We ran r2SCAN on tetragonal La2MgO4 [No. 138] and found that its rigidity modulus is 70 GPa and its Young's modulus E is 177 GPa.